Computed values

SnPtS in Pca21 by r2SCAN meta-GGA -> static ε_r 23
Sr5As4 in Cmce, mobile electrons by HSE06 with spin–orbit coupling -> Seebeck coefficient at room temperature and a carrier concentration of 1e+18 cm⁻³ -649 μV/K, Seebeck coefficient at room temperature and a carrier concentration of 1e+19 cm⁻³ -452 μV/K, Seebeck coefficient at room temperature and a carrier concentration of 1e+20 cm⁻³ -261 μV/K, Seebeck coefficient at room temperature and a carrier concentration of 1e+21 cm⁻³ -100 μV/K